Computed values

(OF₂)(PF₅) (#6); HSE; calculated Eg^dir: 6.26 eV
β-Mg₃As₂; r2SCAN+rVV10; calculated Eg^dir: 1.70 eV [measured: Mg3As2 (cubic, Ia-3): band gap 2.6 eV]